Calculated properties

## Ba2AgSb (space group Fm-3m)
r²SCAN+rVV10 results
ΔEf: -0.86 eV atom⁻¹

## Ba5Pt2In (space group I4/mcm)
DFT-r2SCAN results
surface energy of the most stable facet and termination: 0.36 J/m2
Φ (lowest-energy face, lowest-energy termination): 2.18 eV

## Be2Ga5P5Se2 (space group R3m)
DFT-HSE06 results
net magnetic moment μ: 0.00 μB/atom

## TiRhSi(112) surface (space group Pnma)
DFT-r2SCAN results
workfunction: 4.52 eV

## Al3IrS6 (space group Cc)
r²SCAN+rVV10 results
net magnetic moment μ: 0.00 μB/atom

## RbCuBeTe2 (space group I-4m2)
r²SCAN+rVV10 results
ρ: 5.29 g cm⁻³
energy above the convex hull of competing phases: 51 meV/atom
cohesive energy (E_coh): 3.33 eV atom⁻¹

## HfZrO4 (space group P21/c)
DFT-r2SCAN results
calculated band gap Eg: 4.55 eV

## CuMgInTe3(010) surface (space group Cm)
r²SCAN+rVV10 results
ionization potential: 5.07 eV

## Ba24AgN8F23 (space group P1)
r²SCANh results
net magnetic moment μ: 0.00 μB/atom

## RhAuIn3(11-20) surface (space group P3m1), sites: 2
RPA, on RPBE's structures results
RPA adsorption energy of CO: -1.12 eV

## Dy10TiSi9O34 (space group Cm)
DFT-r2SCAN results
remark: 4f levels left out
calculated band gap Eg: 2.87 eV

## Pd4Si (space group Cmmm), (021) surface
DFT-r2SCAN results
surface energy σ: 1.54 J/m2

## ScAl3C3(011) surface (space group Pnma)
r²SCAN+rVV10 results
surface energy σ: 2.11 J/m2

## Gd2Pt (space group Pnma)
DFT-r2SCAN results
calculated band gap Eg: 0.00 eV

## ordered ZrSe0.5S1.5 (space group R-3m), Ag_i
r²SCAN+rVV10 results
relaxation volume of one Ag interstitial: 16.7 Å³
net cell magnetic moment change ΔM for one added Ag atom: 0.00 μ_B

## ScTi5N3 (space group C2/m)
DFT-r2SCAN results
ρ: 4.60 g cm⁻³
energy above the convex hull of competing phases: 43 meV/atom
cohesive energy (E_coh): 6.06 eV atom⁻¹
density of states at the Fermi level: 0.39 per eV per atom

## ThZr2O6 (space group P-31m)
DFT-r2SCAN results
bulk modulus B: 171 GPa

## BiSbSe2S (space group C2/m)
r²SCAN+D4 results
ρ: 6.13 g cm⁻³

## Be2Si2SbAs3 (space group Pc)
DFT-HSE06 results
calculated band gap Eg: 1.22 eV

## monoclinic InGaO3 (space group C2/m)
DFT-r2SCAN results
ρ: 6.26 g cm⁻³
energy above the convex hull of competing phases: -1 meV/atom
cohesive energy (E_coh): 4.72 eV atom⁻¹

## KSc3S4 (space group R-3m)
r²SCAN+rVV10 results
bulk modulus B: 75 GPa

## Zr2GaC (space group P63/mmc), (10-10) surface
DFT-r2SCAN results
E_ads(F) from r2SCAN: -2.78 eV

## Nd2CoO4 (space group I4/mmm)
DFT-HSE06 results
remark: 4f levels left out
calculated minimum direct band gap: 3.53 eV

## Na3SbO(01-1) surface (space group P1)
DFT-r2SCAN results
surface energy σ: 0.29 J/m2

## MnCu4Sn(111) surface (space group F-43m)
RPBE results
DFT (RPBE) adsorption energy for H*: -0.43 eV

## PtSi2 (space group Fm-3m)
DFT-r2SCAN results
bulk modulus B: 168 GPa

## CaRu2Ge2 (space group I4/mmm)
DFT-r2SCAN results
net magnetic moment μ: 0.00 μB/atom

## PbI2 (space group Pnnm)
DFT-HSE06 results
valence band complexity factor Nv*K* from HSE06: 2.1
minimum effective mass of holes over all directions at the HSE06 level: 0.69 mₑ
largest eigenvalue of the HSE06 hole effective mass tensor: 1.07 mₑ
minimum vertical separation between the two highest valence bands near the VBM (HSE06): 0.44 eV
assured HSE06 complexity factor for holes: 2.0
assured HSE06 hole DOS effective mass: 1.31 mₑ

## Pb8Cd(BO3)6 (space group R-3)
DFT-HSE06 results
calculated minimum direct band gap: 4.15 eV

## LaTi3Ta3N10 (space group Amm2)
DFT-r2SCAN results
net magnetic moment μ: 0.00 μB/atom

## Sr3BN3 (space group P4/mmm)
r²SCAN+rVV10 results
shear modulus of elasticity: 20 GPa
E: 54 GPa

## SrLaBiZnO6 (space group P21)
DFT-r2SCAN results
ΔEf: -2.28 eV atom⁻¹